Calculated properties

Within a calculation of effective masses (r2SCAN on HSE06's structure, without spin-orbit coupling), kesterite ZnCu$_2$SiSe$_4$ is found to have an average hole effective mass of 1.01 m_e, a conduction-band density of states effective mass of 0.14 m_e, a lightest principal electron mass of 0.15 m_e, a heaviest principal electron mass of 0.15 m_e, an energy separation to the next conduction band at the CBM of 0.98 eV and a valence-band DOS effective mass of 1.85 m_e.